Calculated properties

At the r2SCAN on HSE06 geometries level, the Ni_i defect in monoclinic HfO2 (charge +3, spin 1/2, about C1 symmetry, nucleus: O with 1 Ni at 1.83 Å and 3 Hf at 2.19 to 2.28 Å, 1.83 Å from the atom with the most spin) shows a ¹⁷O nuclear quadrupole coupling e²Qq/h of -6.06 MHz and a N↑ − N↓ in the atom's Voronoi cell of -0.022 electrons.
According to r2SCAN on HSE06 geometries, the (As_Si + F_i) complex in low quartz (SiO2) (charge -1, spin 1/2, about C1 symmetry, nucleus: O with 1 Si at 1.60 Å and 1 As at 1.86 Å, 1.86 Å from the atom with the most spin) (remark: this charge is never the stable one) has a ¹⁷O nuclear quadrupole coupling e²Qq/h of -6.02 MHz and a N↑ − N↓ in the atom's Voronoi cell of 0.131 electrons.
At the r2SCAN on HSE06 geometries level, the Sb_Al defect in sapphire (Al2O3) (charge -3, spin 1/2, about C1 symmetry, nucleus: O with 3 Al at 1.80 to 1.86 Å and 1 Sb at 2.12 Å, 2.12 Å from the atom with the most spin) (remark: this charge is never the stable one) shows a ¹⁷O nuclear quadrupole coupling e²Qq/h of -1.75 MHz and a N↑ − N↓ in the atom's Voronoi cell of 0.079 electrons.
At the r2SCAN on HSE06 geometries level, the Mn_Ga defect in indium gallium zinc oxide (InGaZnO4) [P2/m] (Ga and Zn ordered in rows, charge +1, spin 3/2, about Cs symmetry, nucleus: O with 1 Mn at 1.85 Å, 1 Ga at 1.90 Å and 1 Zn at 2.07 Å, 1.85 Å from the atom with the most spin, mean of 2 alike) shows a ¹⁷O nuclear quadrupole coupling e²Qq/h of 5.62 MHz and a N↑ − N↓ in the atom's Voronoi cell of 0.058 electrons.